Relaxed structures from a DFT study of Ru substituting for Si at the coincidence interface of tetragonal MoSi2(110) with Ta-terminated WC-type TaN(0001)

They can include metastable forms and reference structures, such as a clean host or a free molecule. Learned potentials proposed many of the starting structures, and made any amorphous part.

A periodic cell (Mo24N27RuSi47Ta36), relaxed in r2SCAN with the first 30 atoms held:
135
Lattice="9.0347 0 0 4.4959 7.8367 0 -0.1181 0.2051 24.6637" pbc="T T T"
Si 6.396 1.415 0.064
Si 6.456 6.654 0.063
N 3.025 5.264 20.648
N 9.002 5.301 20.585
N 1.533 2.676 20.651
N 4.552 2.669 20.668
N 7.564 2.652 20.658
N 6.036 5.262 20.691
N 4.522 7.891 20.704
N 7.547 7.896 20.689
N 10.575 7.888 20.663
Ta 10.449 4.485 22.004
Ta 9.118 1.787 22.111
Ta 3.07 1.867 22.112
Ta 4.491 4.326 22.139
Ta 7.537 4.374 22.051
Ta 9.072 7.039 22.062
Ta 12.073 6.965 22.113
Ta 6.097 1.79 22.206
Ta 6.049 6.993 22.217
Si 8.618 5.545 24.273
Si 1.763 1.58 24.407
Si 4.114 2.877 24.397
Si 8.509 3.006 24.384
Si 4.082 5.661 24.409
Si 10.723 6.897 24.375
Mo 4.014 0.326 24.519
Mo 8.524 0.362 24.508
Mo 10.94 4.186 24.495
Mo 6.291 4.3 24.497
Si 9.835 3.391 2.032
Mo 9.815 5.991 2.046
Si 0.777 0.78 2.078
Si 5.271 0.759 2.148
Mo 3.044 2.071 2.08
Mo 7.566 2.1 2.086
Si 5.296 3.398 2.079
Si 3.037 4.687 2.057
Si 7.554 4.695 2.07
Mo 5.277 6 2.1
Si 12.06 7.311 2.075
Si 7.565 7.316 2.151
Mo 8.702 0.124 4.332
Mo 6.424 4.034 4.348
Mo 10.947 4.032 4.327
Si 8.699 5.335 4.329
Si 10.937 6.647 4.306
Mo 4.175 0.111 4.363
Si 1.928 1.431 4.356
Si 6.447 1.433 4.368
Si 4.144 2.719 4.352
Si 8.689 2.719 4.36
Si 4.173 5.347 4.373
Si 6.402 6.637 4.388
Mo 9.882 5.994 6.497
Si 0.779 0.762 6.62
Si 5.283 0.757 6.648
Mo 7.549 2.049 6.604
Mo 3.026 2.061 6.629
Si 5.274 3.372 6.615
Si 9.815 3.391 6.64
Si 7.538 4.606 6.602
Si 3.018 4.67 6.621
Mo 5.283 5.988 6.629
Si 12.078 7.299 6.598
Si 7.587 7.269 6.702
Ru 8.464 5.517 8.668
Si 10.805 6.618 8.821
Mo 8.677 0.129 8.875
Si 6.396 1.433 8.895
Si 4.095 2.774 8.927
Si 8.604 2.828 8.908
Mo 6.276 3.976 8.869
Mo 10.871 4.066 8.886
Si 4.113 5.357 8.894
Mo 4.135 0.241 9.008
Si 1.866 1.476 8.952
Si 6.352 6.664 9.007
Si 7.559 4.771 10.764
Si 11.969 7.306 10.878
Mo 7.524 2.032 11.149
Mo 9.754 6.001 11.15
Si 0.751 0.72 11.244
Mo 2.968 2.259 11.153
Si 5.362 3.393 11.22
Si 9.687 3.428 11.233
Si 2.958 4.81 11.238
Mo 5.254 5.981 11.166
Si 5.244 0.732 11.278
Si 7.524 7.384 11.381
Ta 7.522 4.464 13.351
Ta 12.074 7.101 13.415
Ta 6.013 1.864 13.519
Ta 9.087 1.875 13.511
Ta 4.434 4.43 13.487
Ta 10.622 4.429 13.515
Ta 3.048 1.681 13.628
Ta 9.075 7.045 13.57
Ta 5.991 7.061 13.577
N 7.549 2.691 14.914
N 6.024 5.303 14.928
N 9.052 5.299 14.93
N 1.535 2.684 14.978
N 4.528 2.692 14.983
N 3.031 5.304 14.959
N 4.512 7.928 14.97
N 7.528 7.855 15.046
N 10.558 7.933 14.963
Ta 7.541 4.422 16.334
Ta 3.033 1.802 16.413
Ta 6.045 1.816 16.382
Ta 9.057 1.817 16.378
Ta 4.533 4.423 16.372
Ta 10.554 4.423 16.364
Ta 6.027 7.026 16.407
Ta 9.044 7.027 16.393
Ta 12.056 7.043 16.363
N 1.524 2.675 17.813
N 4.546 2.676 17.828
N 7.547 2.676 17.803
N 3.029 5.295 17.8
N 6.036 5.287 17.811
N 9.04 5.284 17.788
N 4.521 7.898 17.821
N 7.528 7.895 17.837
N 10.557 7.906 17.813
Ta 9.063 1.798 19.246
Ta 7.538 4.414 19.215
Ta 10.55 4.416 19.213
Ta 9.04 7.03 19.232
Ta 12.06 7.021 19.244
Ta 3.036 1.798 19.262
Ta 6.056 1.798 19.262
Ta 4.535 4.413 19.252
Ta 6.031 7.024 19.279

A slab (Mo24N27RuSi47Ta36), relaxed in r2SCAN with the first 30 atoms held:
135
Lattice="9.0347 0 0 4.4959 7.8367 0 0 0 35.28" pbc="T T F"
N 6.079 0.051 13.647
N 7.564 2.652 13.641
N 10.568 2.676 13.634
N 3.025 5.264 13.631
N 9.002 5.301 13.569
N 3.051 0.059 13.673
N 9.061 0.054 13.688
N 4.552 2.669 13.652
N 6.036 5.262 13.674
Ta 7.537 4.374 15.035
Ta 10.449 4.485 14.988
Ta 9.072 7.039 15.046
Ta 9.118 1.787 15.095
Ta 3.07 1.867 15.096
Ta 4.491 4.326 15.123
Ta 12.073 6.965 15.097
Ta 6.097 1.79 15.19
Ta 6.049 6.993 15.201
Si 8.618 5.545 17.257
Si 1.763 1.58 17.391
Si 4.114 2.877 17.381
Si 8.509 3.006 17.367
Si 4.082 5.661 17.393
Si 10.723 6.897 17.359
Mo 4.014 0.326 17.503
Mo 8.524 0.362 17.492
Mo 10.94 4.186 17.479
Mo 6.291 4.3 17.481
Si 6.278 1.62 17.712
Si 6.337 6.859 17.71
Ru 3.043 0.057 4.694
Ta 3.037 1.792 6.478
Ta 6.056 1.799 6.497
Ta 9.052 1.8 6.496
Ta 4.542 4.406 6.513
Ta 7.547 4.396 6.493
Ta 10.555 4.405 6.506
Ta 6.038 7.023 6.48
Ta 9.043 7.023 6.474
Ta 12.059 7.025 6.513
N 7.552 2.664 7.941
N 3.039 0.054 7.968
N 6.07 0.062 7.975
N 9.05 0.061 7.979
N 4.555 2.676 7.978
N 10.549 2.674 7.973
N 3.03 5.279 7.965
N 6.035 5.262 7.977
N 9.051 5.261 7.968
Ta 3.037 1.796 9.365
Ta 6.047 1.793 9.361
Ta 9.061 1.793 9.358
Ta 4.537 4.406 9.366
Ta 7.545 4.409 9.35
Ta 10.558 4.407 9.352
Ta 6.032 7.019 9.371
Ta 9.046 7.02 9.357
Ta 12.058 7.021 9.364
N 0.035 0.052 10.811
N 3.035 0.054 10.804
N 6.056 0.06 10.803
N 1.529 2.66 10.797
N 4.546 2.661 10.812
N 7.548 2.659 10.799
N 3.031 5.279 10.801
N 6.035 5.284 10.807
N 9.045 5.28 10.783
Ta 3.037 1.792 12.236
Ta 6.056 1.792 12.246
Ta 9.066 1.792 12.23
Ta 4.536 4.407 12.24
Ta 7.538 4.409 12.207
Ta 10.551 4.409 12.2
Ta 9.039 7.026 12.21
Ta 12.061 7.015 12.232
Ta 6.034 7.02 12.257
Si 0.653 0.996 19.724
Mo 2.922 2.288 19.721
Mo 7.448 2.316 19.729
Si 5.175 3.614 19.727
Si 9.712 3.608 19.681
Si 2.914 4.904 19.704
Si 7.436 4.913 19.718
Mo 5.152 6.217 19.743
Mo 9.691 6.207 19.695
Si 11.934 7.523 19.731
Si 5.152 0.976 19.791
Si 7.442 7.531 19.794
Mo 4.055 0.334 21.994
Mo 8.567 0.34 21.984
Si 1.8 1.657 21.993
Si 6.322 1.656 22.01
Si 4.032 2.947 21.994
Si 8.563 2.952 22.005
Mo 6.303 4.261 21.982
Mo 10.82 4.26 21.973
Si 4.044 5.567 22.017
Si 8.573 5.565 21.997
Si 6.279 6.862 22.014
Si 10.799 6.856 21.991
Mo 2.914 2.305 24.236
Mo 7.442 2.302 24.232
Mo 9.688 6.209 24.238
Si 0.662 0.991 24.271
Si 5.168 0.984 24.285
Si 5.181 3.609 24.258
Si 9.705 3.612 24.261
Si 2.902 4.905 24.268
Si 7.427 4.91 24.27
Mo 5.171 6.219 24.255
Si 7.429 7.527 24.268
Si 11.946 7.527 24.258
Mo 8.565 0.343 26.482
Mo 4.08 0.355 26.453
Si 6.315 1.649 26.514
Si 4.026 2.942 26.549
Si 8.561 2.95 26.519
Mo 6.302 4.251 26.483
Mo 10.821 4.259 26.495
Si 10.793 6.857 26.549
Si 1.822 1.623 26.576
Si 4.065 5.579 26.551
Si 8.552 5.601 26.576
Si 6.3 6.873 26.59
Mo 7.419 2.288 28.641
Si 5.159 0.979 28.717
Mo 2.897 2.312 28.718
Si 5.21 3.597 28.749
Si 2.899 4.903 28.735
Mo 5.176 6.222 28.709
Mo 9.685 6.19 28.719
Si 11.951 7.558 28.749
Si 0.607 1.007 28.783
Si 9.666 3.59 28.751
Si 7.414 4.854 28.783

A slab (Mo24N27RuSi47Ta36), relaxed in r2SCAN with the first 30 atoms held:
135
Lattice="9.0347 0 0 4.4959 7.8367 0 0 0 35.28" pbc="T T F"
N 6.079 0.051 13.647
N 7.564 2.652 13.641
N 10.568 2.676 13.634
N 3.025 5.264 13.631
N 9.002 5.301 13.569
N 3.051 0.059 13.673
N 9.061 0.054 13.688
N 4.552 2.669 13.652
N 6.036 5.262 13.674
Ta 7.537 4.374 15.035
Ta 10.449 4.485 14.988
Ta 9.072 7.039 15.046
Ta 9.118 1.787 15.095
Ta 3.07 1.867 15.096
Ta 4.491 4.326 15.123
Ta 12.073 6.965 15.097
Ta 6.097 1.79 15.19
Ta 6.049 6.993 15.201
Si 8.618 5.545 17.257
Si 1.763 1.58 17.391
Si 4.114 2.877 17.381
Si 8.509 3.006 17.367
Si 4.082 5.661 17.393
Si 10.723 6.897 17.359
Mo 4.014 0.326 17.503
Mo 8.524 0.362 17.492
Mo 10.94 4.186 17.479
Mo 6.291 4.3 17.481
Si 6.278 1.62 17.712
Si 6.337 6.859 17.71
Ru 1.528 0.918 4.747
Ta 3.082 1.821 6.482
Ta 6.048 1.799 6.512
Ta 9.015 1.823 6.482
Ta 4.538 4.405 6.513
Ta 7.544 4.406 6.509
Ta 10.56 4.457 6.495
Ta 6.036 6.966 6.486
Ta 9.088 6.997 6.498
Ta 12.019 6.997 6.5
N 3.048 0.049 7.954
N 6.055 0.047 7.969
N 9.057 0.048 7.955
N 4.567 2.681 7.987
N 7.524 2.68 7.983
N 10.563 2.674 7.95
N 6.037 5.248 7.986
N 9.056 5.283 7.963
N 12.057 5.283 7.968
Ta 3.039 1.796 9.357
Ta 6.048 1.793 9.372
Ta 9.057 1.795 9.356
Ta 4.535 4.407 9.371
Ta 7.546 4.407 9.362
Ta 10.559 4.405 9.352
Ta 6.033 7.017 9.364
Ta 9.043 7.022 9.357
Ta 12.06 7.021 9.364
N 0.035 0.051 10.802
N 3.034 0.054 10.799
N 6.056 0.057 10.804
N 1.53 2.661 10.788
N 4.545 2.662 10.811
N 7.548 2.659 10.802
N 3.029 5.28 10.798
N 6.034 5.284 10.806
N 9.048 5.281 10.784
Ta 3.037 1.792 12.235
Ta 6.056 1.791 12.25
Ta 9.066 1.792 12.228
Ta 4.535 4.407 12.242
Ta 7.539 4.409 12.211
Ta 10.551 4.409 12.2
Ta 9.039 7.026 12.213
Ta 12.061 7.015 12.232
Ta 6.034 7.02 12.256
Si 0.654 0.996 19.724
Mo 2.923 2.289 19.721
Mo 7.448 2.317 19.729
Si 5.176 3.615 19.727
Si 9.712 3.608 19.682
Si 2.915 4.904 19.704
Si 7.436 4.913 19.718
Mo 5.153 6.217 19.743
Mo 9.692 6.207 19.695
Si 11.935 7.524 19.731
Si 5.152 0.977 19.791
Si 7.443 7.532 19.794
Mo 4.056 0.335 21.994
Mo 8.569 0.341 21.983
Si 1.802 1.658 21.993
Si 6.324 1.657 22.01
Si 4.032 2.949 21.994
Si 8.565 2.953 22.005
Mo 6.304 4.262 21.982
Mo 10.821 4.261 21.973
Si 4.045 5.569 22.017
Si 8.574 5.566 21.997
Si 6.28 6.864 22.014
Si 10.8 6.857 21.991
Mo 2.916 2.306 24.236
Mo 7.443 2.304 24.231
Mo 9.689 6.211 24.238
Si 0.664 0.993 24.27
Si 5.169 0.986 24.285
Si 5.183 3.611 24.258
Si 9.707 3.614 24.261
Si 2.903 4.906 24.268
Si 7.428 4.912 24.27
Mo 5.172 6.221 24.255
Si 7.431 7.528 24.268
Si 11.947 7.528 24.258
Mo 8.567 0.345 26.482
Mo 4.082 0.357 26.453
Si 6.317 1.651 26.514
Si 4.028 2.943 26.549
Si 8.563 2.952 26.518
Mo 6.304 4.253 26.482
Mo 10.823 4.261 26.495
Si 10.795 6.859 26.549
Si 1.823 1.624 26.576
Si 4.067 5.581 26.551
Si 8.554 5.603 26.576
Si 6.302 6.875 26.59
Mo 7.421 2.29 28.641
Si 5.161 0.981 28.717
Mo 2.898 2.314 28.718
Si 5.213 3.599 28.749
Si 2.901 4.905 28.735
Mo 5.178 6.224 28.709
Mo 9.687 6.192 28.719
Si 11.953 7.56 28.749
Si 0.609 1.009 28.782
Si 9.668 3.592 28.751
Si 7.416 4.856 28.783

A slab (Mo24N27RuSi47Ta36), relaxed in r2SCAN with the first 30 atoms held:
135
Lattice="9.0347 0 0 4.4959 7.8367 0 0 0 35.28" pbc="T T F"
N 6.079 0.051 13.647
N 7.564 2.652 13.641
N 10.568 2.676 13.634
N 3.025 5.264 13.631
N 9.002 5.301 13.569
N 3.051 0.059 13.673
N 9.061 0.054 13.688
N 4.552 2.669 13.652
N 6.036 5.262 13.674
Ta 7.537 4.374 15.035
Ta 10.449 4.485 14.988
Ta 9.072 7.039 15.046
Ta 9.118 1.787 15.095
Ta 3.07 1.867 15.096
Ta 4.491 4.326 15.123
Ta 12.073 6.965 15.097
Ta 6.097 1.79 15.19
Ta 6.049 6.993 15.201
Si 8.618 5.545 17.257
Si 1.763 1.58 17.391
Si 4.114 2.877 17.381
Si 8.509 3.006 17.367
Si 4.082 5.661 17.393
Si 10.723 6.897 17.359
Mo 4.014 0.326 17.503
Mo 8.524 0.362 17.492
Mo 10.94 4.186 17.479
Mo 6.291 4.3 17.481
Si 6.278 1.62 17.712
Si 6.337 6.859 17.71
Ta 3.038 1.795 6.507
Ta 6.049 1.796 6.507
Ta 9.061 1.794 6.506
Ta 4.537 4.408 6.507
Ta 7.546 4.408 6.503
Ta 10.56 4.407 6.5
Ta 6.034 7.02 6.509
Ta 9.045 7.021 6.503
Ta 12.059 7.02 6.506
N 0.031 0.053 7.975
N 3.039 0.054 7.974
N 6.054 0.055 7.971
N 1.529 2.664 7.97
N 4.541 2.666 7.975
N 7.551 2.664 7.971
N 3.03 5.279 7.97
N 6.037 5.28 7.973
N 9.05 5.279 7.965
Ta 10.559 4.407 9.349
Ta 3.037 1.795 9.363
Ta 6.049 1.794 9.364
Ta 9.06 1.793 9.361
Ta 4.535 4.407 9.363
Ta 7.545 4.407 9.353
Ta 6.033 7.02 9.369
Ta 9.045 7.021 9.354
Ta 12.058 7.02 9.361
N 0.035 0.051 10.81
N 3.034 0.054 10.807
N 6.056 0.059 10.803
N 1.53 2.661 10.796
N 4.545 2.662 10.811
N 7.548 2.659 10.801
N 3.031 5.278 10.796
N 6.034 5.284 10.806
N 9.046 5.28 10.782
Ta 3.037 1.793 12.238
Ta 6.055 1.791 12.248
Ta 9.066 1.792 12.231
Ta 4.535 4.407 12.24
Ta 7.538 4.409 12.208
Ta 10.551 4.409 12.199
Ta 9.039 7.026 12.212
Ta 12.061 7.015 12.232
Ta 6.034 7.02 12.259
Si 0.653 0.995 19.723
Mo 2.923 2.288 19.724
Mo 7.448 2.316 19.73
Si 5.176 3.614 19.724
Si 9.713 3.608 19.681
Si 2.915 4.904 19.703
Si 7.436 4.913 19.717
Mo 5.153 6.217 19.745
Mo 9.692 6.207 19.698
Si 11.935 7.523 19.729
Si 5.151 0.975 19.792
Si 7.443 7.532 19.793
Mo 4.056 0.334 21.999
Mo 8.568 0.342 21.986
Si 1.801 1.656 21.989
Si 6.327 1.657 22.008
Si 4.033 2.949 21.991
Si 8.563 2.951 22.006
Mo 6.306 4.26 21.984
Mo 10.82 4.259 21.98
Si 4.046 5.568 22.017
Si 8.573 5.565 21.992
Si 6.28 6.862 22.015
Si 10.802 6.856 21.987
Mo 2.925 2.295 24.241
Mo 7.441 2.301 24.248
Mo 9.685 6.222 24.242
Si 0.658 0.985 24.263
Si 5.178 0.989 24.261
Si 5.183 3.613 24.262
Si 9.701 3.609 24.261
Si 2.903 4.905 24.263
Si 7.42 4.909 24.263
Mo 5.168 6.217 24.251
Si 7.431 7.527 24.286
Si 11.951 7.525 24.261
Mo 4.042 0.332 26.517
Mo 8.56 0.339 26.487
Si 1.789 1.643 26.536
Si 8.551 2.943 26.542
Si 4.035 2.957 26.526
Mo 6.297 4.247 26.487
Mo 10.824 4.259 26.492
Si 8.554 5.561 26.536
Si 10.812 6.856 26.526
Si 6.314 1.647 26.552
Si 4.053 5.571 26.551
Si 6.302 6.874 26.599
Mo 2.906 2.243 28.657
Mo 7.431 2.294 28.687
Mo 5.198 6.234 28.71
Mo 9.631 6.232 28.658
Si 0.637 0.977 28.838
Si 5.155 0.976 28.837
Si 5.189 3.616 28.774
Si 9.714 3.617 28.757
Si 2.867 4.883 28.805
Si 7.403 4.894 28.839
Si 11.957 7.529 28.774
Ru 7.431 7.527 28.978
